Simulation summary

InAl3Sb4 [Cm], (010) surface, 4.4 Å film by DFT-PBEsol → E_surf 0.49 J m-2
(100)-oriented Ti2In5 surface [P4/mbm], 9.9 Å thick by PET-OMat-S (machine-learned potential) → E_surf 0.96 J m-2
(101)-oriented Hf2Rh2Au surface [P4/mbm], 10.3 Å thick by MACE-MPA-0 (machine-learned potential) → E_surf 1.61 J m-2
(100)-oriented Cu2GeSTe2 surface [Imm2], 4.2 Å thick by r2SCAN+SOC (remark: doubtful: it includes the strain energy of another functional's geometry) → E_surf 0.28 J m-2
(11-20)-oriented BaAgF6 surface [R-3m], 3.8 Å thick by DFT-r2SCAN → E_surf 0.24 J m-2
(110)-oriented MoMn2Al surface [Fm-3m], 6.2 Å thick by PET-OMat-S (machine-learned potential) → E_surf 2.31 J m-2
KAuBr3 [C2/m], (100) surface, 16.2 Å film by DFT-HSE06 (remark: doubtful: it includes the strain energy of another functional's geometry) → E_surf 0.12 J m-2
(101)-oriented V3Mo2Rh surface [P4/mmm], 5.7 Å thick by BEEF-vdW (remark: doubtful: it includes the strain energy of another functional's geometry) → E_surf 2.91 J m-2
AgNO3 [P21212], (001) surface, 20.4 Å film by r2SCAN+SOC → E_surf 0.29 J m-2
(001)-oriented IrAsTe surface [P21/c], 9.3 Å thick by LAK (remark: doubtful: it includes the strain energy of another functional's geometry) → E_surf 0.80 J m-2
Nb2WCN2 [P-6m2], (11-20) surface, 7.3 Å film by PET-MAD-S 1.6 (machine-learned potential) → E_surf 2.92 J m-2
ceria (CeO2), (311) slab, 9.8 Å thick by DFT-r2SCAN → E_surf 1.61 J m-2 [observed: CeO2 (Fm-3m): mean surface energy = 1.16 J/m² (surface enthalpy, anhydrous surface, averaged over facets, calorimetry on nanoparticles)]